Q: What does CCSD(T)//PBE0-D3(BJ) give for the gas-phase reaction Y(vinyl)3 → Y(vinyl)2 + vinyl (remark: not checked against measurements)?
A: The BDE_298 is 345.4 kJ mol⁻¹.

Q: What does ωB97M-V//PBE0-D3(BJ) give for the gas-phase reaction TaF4(NiPr2) → TaF4 + NiPr2 (remark: not checked against measurements)?
A: The BDE_298 is 355.1 kJ mol⁻¹, the ΔG_rxn at 298 K and 1 bar is 297 kJ mol⁻¹, the ΔG_rxn at 500 K and 1 bar is 255 kJ mol⁻¹ and the ΔG_rxn at 700 K and 1 bar is 214 kJ mol⁻¹.

Q: What does ωB97M(2)//PBE0-D3(BJ) give for the gas-phase reaction ZnF(OH) → ZnF + OH (remark: not checked against measurements)?
A: The BDE_298 is 407.4 kJ mol⁻¹.

Q: What does ωB97M-V//PBE0-D3(BJ) give for the gas-phase reaction LaCl2 → LaCl + Cl (remark: not checked against measurements; spin-contaminated; a ground state's spin is unsure)?
A: The BDE_298 is 506.5 kJ mol⁻¹, the ΔG_rxn at 298 K and 1 bar is 475 kJ mol⁻¹, the ΔG_rxn at 500 K and 1 bar is 453 kJ mol⁻¹ and the ΔG_rxn at 700 K and 1 bar is 431 kJ mol⁻¹.

Q: What does PBE0-D3(BJ) give for the gas-phase reaction ZrF2Cl2 → ZrFCl2 + F (remark: not checked against measurements)?
A: The BDE_298 is 624.5 kJ mol⁻¹ and the molar reaction entropy Δ_rS_m at 298 K and 1 bar is 141 J/(mol K).

Q: What does PBE0-D3(BJ) give for the gas-phase reaction SnH(NMe2)3 → SnH(NMe2)2 + NMe2 (remark: not checked against measurements)?
A: The BDE_298 is 225.4 kJ mol⁻¹ and the molar reaction entropy Δ_rS_m at 298 K and 1 bar is 201 J/(mol K).

Task: estimate the ωB97M(2)//PBE0-D3(BJ) result for the gas-phase reaction CuI2 → CuI + I (remark: spin-orbit coupling is treated only roughly).
Answer: BDE_298 163.2 kJ mol⁻¹

Task: estimate the ωB97M-V//PBE0-D3(BJ) result for the gas-phase reaction SbCl3(OH2) → SbCl3 + H2O (remark: not checked against measurements; a ligand is only loosely held).
Answer: BDE_298 30.1 kJ mol⁻¹, ΔG_rxn at 298 K and 1 bar -5 kJ mol⁻¹, ΔG_rxn at 500 K and 1 bar -30 kJ mol⁻¹ and ΔG_rxn at 700 K and 1 bar -54 kJ mol⁻¹